formula, symmetry, case, functional, remark, energy relative to the ferromagnetic start [meV per Ni atom]
ScPd2Ni, P4/mmm, opposite spins on successive (100) layers, BEEF-vdW, doubtful: it includes the strain energy of another functional's geometry, 1.55
LiNi5, R32, spin-paired calculation, TM, doubtful: it includes the strain energy of another functional's geometry, 48.64